DFT results

LDA gives a substitutional Zr impurity at the Ti site in TiPt3 (#65) (25% Zr doping, -0.5% biaxial strain in the (110) plane) a density of states N(E) averaged over approximately EF ± 0.4 eV of 0.458 states/eV per atom. revPBE gives TaW2N3 (#155) (biaxially strained by +2% in the (0001) plane) a density of states N(E) averaged over approximately EF ± 0.4 eV of 0.467 states/eV per atom. r²SCAN predicts that Sr7CaIn2Bi2 (Fmm2) has a density of states N(E) averaged over approximately EF ± 0.4 eV of 0.630 states/eV per atom and a ΔH_mix relative to Ca4InBi (P4mm) and Sr4InBi (P4mm) of -12.95 meV atom⁻¹. GGA-PBE predicts that tetragonal tungsten disilicide (biaxially strained by -0.5% in the (001) plane) has a density of states N(E) averaged over approximately EF ± 0.4 eV of 0.132 states/eV per atom. LDA gives LaNiSi (#109) a density of states N(E) averaged over approximately EF ± 0.4 eV of 0.776 states/eV per atom. GGA-PBEsol predicts that Ni substituting for Si (14-fold site) in TiTaSi4 (F222) (1 in 24) has a density of states N(E) averaged over approximately EF ± 0.4 eV of 0.340 states/eV per atom. r²SCAN gives CsCl-type ZrRu a density of states N(E) averaged over approximately EF ± 0.4 eV of 0.298 states/eV per atom. GGA-PBE gives PtAl7 (#69) a density of states N(E) averaged over approximately EF ± 0.4 eV of 0.326 states/eV per atom. PW91 predicts that a substitutional Nb impurity at the Ti site in titanium nitride (TiN) (on 1 of 16 sublattice sites) has a density of states N(E) averaged over approximately EF ± 0.4 eV of 0.413 states/eV per atom. GGA-PBEsol predicts that CrB-type tantalum monoboride has a density of states N(E) averaged over approximately EF ± 0.4 eV of 0.205 states/eV per atom. GGA-PBEsol gives a substitutional P impurity at the Se site in a sheet of hafnium diselenide (HfSe2) (5.56% P doping) a density of states N(E) averaged over approximately EF ± 0.4 eV of 0.229 states/eV per atom. rVV10 gives a substitutional Sb impurity at the Nb site in NbMoSe2Te2 (#187) (on 1 of 4 sublattice sites) (remark: doubtful) a density of states N(E) averaged over approximately EF ± 0.4 eV of 0.357 states/eV per atom. LAK predicts that a neutral W-on-Nb antisite defect in NbWSe4 (#187) (periodic cell with 24 atoms) (remark: doubtful) has a density of states N(E) averaged over approximately EF ± 0.4 eV of 0.254 states/eV per atom. AM05 predicts that SiGe7 (#146) has a density of states N(E) averaged over approximately EF ± 0.4 eV of 0.120 states/eV per atom. r2SCAN+rVV10 predicts that Co3Ag (#221) has a density of states N(E) averaged over approximately EF ± 0.4 eV of 0.754 states/eV per atom, a spin polarisation of the electronic states near the Fermi level of -67.28 % and a largest on-site spin moment of 1.955 μ_B. GGA-PBEsol gives PbCdTe2 (R-3m) (remark: doubtful) a density of states N(E) averaged over approximately EF ± 0.4 eV of 0.159 states/eV per atom. GGA-PBE gives Ir4SiGe3 (#146) a density of states N(E) averaged over approximately EF ± 0.4 eV of 0.207 states/eV per atom. PBE+D3(BJ) gives a substitutional Br impurity at the S site (next to 3 Mo) in TaMoS4 (#187) (on 1 of 16 sublattice sites) a density of states N(E) averaged over approximately EF ± 0.4 eV of 0.422 states/eV per atom. r2SCAN+rVV10 gives a substitutional As impurity at the Se site (next to 1 Hg and 5 Sn) in SnHgSeTe (#6) (doped with 25% arsenic and biaxially strained by -1.6% in the (100) plane (tetragonal {100})) a density of states N(E) averaged over approximately EF ± 0.4 eV of 0.342 states/eV per atom. GGA-PBEsol predicts that a neutral H interstitial in rock-salt LaSb (Fm-3m) (32-atom cell) has a density of states N(E) averaged over approximately EF ± 0.4 eV of 0.226 states/eV per atom. LDA predicts that L12 PtAu3 (remark: doubtful) has a density of states N(E) averaged over approximately EF ± 0.4 eV of 0.438 states/eV per atom. GGA-PBE predicts that a substitutional B impurity at the C site in ZrNbCN (#160) (25% B doping) has a density of states N(E) averaged over approximately EF ± 0.4 eV of 0.326 states/eV per atom. r²SCAN predicts that Si5C (#119) has a density of states N(E) averaged over approximately EF ± 0.4 eV of 0.057 states/eV per atom. GGA-PBE predicts that B substituting for O in NbO (Pm-3m) (1 in 12) has a density of states N(E) averaged over approximately EF ± 0.4 eV of 0.334 states/eV per atom.